First-principles data

| Crystal | Space group | Method | Computed bandgap energy [eV] |
|---|---|---|---|
| Ag$_{2}$NiF$_{5}$ | Pbam | DFT-HSE06 | 0.00 |